Fe8Co2Ga (space group C2/m), (102) surface
functional: DFT-r2SCAN
E_surf: 2.39 J m-2